Calculated properties

tetragonal GaZnTi₂ (space group P4/mmm), Pb-for-Ga substitution (Pb_{Ga}), site fraction 1/8 / LDA / mean density of states in a window of roughly ±0.4 eV centred on EF 0.880 states/eV per atom
rhombohedral SnAu₅ (space group R32), Lu-for-Au substitution (Lu_{Au}) (next to 10 Au and 2 Sn), site fraction 1/20 / HSE06 (remark: doubtful) / ΔE_sub -2.08 eV
BaAg2Zn2 (space group I4/mmm) / TM / mean density of states in a window of roughly ±0.2 eV centred on EF 0.476 states/eV per atom
triclinic YSeS (space group P1) / r²SCAN / Debye temperature (elastic) 289.5 K
orthorhombic Al₂CoY (space group Cmcm) / HSE06 / mean density of states in a window of roughly ±0.2 eV centred on EF 0.560 states/eV per atom
orthorhombic InCu₂Ca (space group Pmma) / r²SCAN / lattice parameter a 5.151 angstrom / lattice parameter b 4.101 angstrom / c-axis length 7.226 angstrom
orthorhombic LuB₂C(010) slab (space group Pbam), slab thickness = 13.5 Å / HSE06 / E_vac − EF 3.63 eV
tetragonal NiV (space group P4/nmm), Au-for-Ni substitution (Au_{Ni}), site fraction 1/16 / r2SCAN+rVV10 / ΔE_sub 0.70 eV
trigonal Al₃Cu (space group P3̄m1), Si-for-Al substitution (Si_{Al}) (site 3 of 7), dopant: Si, 8.33% / r2SCAN+rVV10 / mean density of states in a window of roughly ±0.4 eV centred on EF 0.351 states/eV per atom
trigonal TiHf₃S₄Se₄ (space group P3̄m1), neutral S self-interstitial (Sᵢ), supercell size: 36 atoms / HSE06+D3(BJ) / calculated maximum bandgap in the neighbourhood of the Fermi energy 0.555 eV / calculated energy gap between occupied and unoccupied states 0.555 eV
NaC (space group Immm), (010) surface, 13.5 Å film / SevenNet-0 (machine-learned potential) / surface energy per unit area 0.51 J/m²
trigonal Ga₂AgPd₂Sc (space group P3̄m1) / MACE-MPA-0 (machine-learned potential) (remark: without LO-TO splitting) / highest Γ-point phonon frequency 209 cm-1
Co2AgCu (space group I4/mmm), (100) surface, 7.1 Å film / HISS (remark: doubtful: it includes the strain energy of another functional's geometry) / surface energy per unit area 1.00 J/m²
trigonal Ga₃AuSc₂(112̄0) slab (space group P3m1), slab thickness = 4.3 Å / HSE06 / calculated E_gap 0.00 eV
cubic SnPo(110) slab (space group F4̄3m), slab thickness = 5.1 Å / r²SCAN / VBM depth below vacuum 4.83 eV
monoclinic BiKO₂(100) slab (space group C2/c), slab thickness = 15.9 Å / PBEsol / calculated minimum direct band gap 1.815 eV
cubic NiRuSc₂ (space group Fm3̄m), Lu-for-Sc substitution (Lu_{Sc}), site fraction 1/16 / r²SCAN / lattice parameter a 6.354 angstrom / avg. dopant–NN distance (8 neighbors) 2.786 angstrom / atomic volume change ΔΩ/Ω0 0.796 %
rhombohedral WAl₃Sc₃O₁₂ (space group R3) / r²SCAN / calculated maximum bandgap in the neighbourhood of the Fermi energy 3.841 eV / calculated energy gap between occupied and unoccupied states 3.841 eV
monoclinic HgPH₃ (space group P2₁/m), freestanding sheet, thickness of 2 layers / HSE06 / calculated E_gap 2.63 eV
monoclinic AsP (space group C2/m), freestanding sheet, 1L / r2SCAN+D3(BJ) / enthalpy of formation 0.14 eV/atom
RhCu2Zn5 (space group C2/m) / r2SCAN+D3(BJ)-ATM / mean density of states in a window of roughly ±0.4 eV centred on EF 0.270 states/eV per atom
ScIn2Ga2N5 (space group R3m), Cd substituting for Ga (site 1 of 2), 1 in 6 / HSE06 / calculated maximum bandgap in the neighbourhood of the Fermi energy 0.947 eV / calculated energy gap between occupied and unoccupied states 0.258 eV / total spin moment ms of the cell 1 Bohr magnetons / maximum atom-resolved spin moment 0.447 Bohr magnetons
layered lithium niobite, Cu-for-Nb substitution (Cu_{Nb}), site fraction 1/8 / mBEEF (remark: doubtful: it includes the strain energy of another functional's geometry) / ΔE_sub 4.94 eV
tetragonal PdPt₂Ti₂(100) slab (space group P4/mbm), slab thickness = 10.9 Å / r²SCAN / mean density of states in a window of roughly ±0.2 eV centred on EF 0.922 states/eV per atom